Q: What does r2SCAN+rVV10 give for a free-standing (-101) film of 8 cation layers cut from monoclinic (P21/c) ZrO2 (in-plane lattice relaxed, with areas as cut, bare) (remark: not checked against measurements; the k-mesh can miss a band edge)?
A: The energy from the valence band maximum to the vacuum level (average of both surfaces) is 6.89 eV, the mean of the top- and bottom-surface EAs is 2.49 eV and the calculated electronic band gap (counting any surface states) is 4.40 eV.

Q: What does r2SCAN+rVV10 give for a freestanding Hf0.5Zr0.5O2 membrane with (101) faces and 5 cation layers, derived from the tetragonal P42/nmc polymorph (4 HF adsorbed on each side of the slab per 45 Å² cell, Hf and Zr on alternating planes, indexed to a 3.6 × 3.6 × 5.2 Å bulk cell) (remark: the same calculation in HSE06 missed its lab check; it may have no barrier to the lower form; sensitive to the arrangement of H; only metastable; the k-mesh can miss a band edge)?
A: The ionisation potential from the bulk valence band maximum at the higher-vacuum-level face is 7.32 eV and the bulk-referenced ionization potential on the side with the lower vacuum level is 7.29 eV.

Q: What does r2SCAN+rVV10 give for a substrate-free HfO2 film 8 cation layers thick, cut parallel to the (111) plane of the cubic Fm-3m crystal (clean slab with symmetry constraints) (remark: not checked against measurements; keeps its phase only while its symmetry is held; the k-mesh can miss a band edge)?
A: The energy from the valence band maximum to the vacuum level (average of both surfaces) is 7.22 eV, the mean of the top- and bottom-surface EAs is 2.83 eV and the calculated electronic band gap (counting any surface states) is 4.38 eV.

Task: estimate the r2SCAN+rVV10 result for a freestanding MgO thin film with (100) surfaces and 8 cation layers derived from the Fm-3m rocksalt structure (2×2 slab model with a 35 Å² cross section, 4 H2O added to each of its two faces) (remark: not checked against measurements; sensitive to the arrangement of H; the k-mesh can miss a band edge).
Answer: energy from the valence band maximum to the vacuum level (average of both surfaces) 4.99 eV, mean of the top- and bottom-surface EAs 1.05 eV and calculated electronic band gap (counting any surface states) 3.94 eV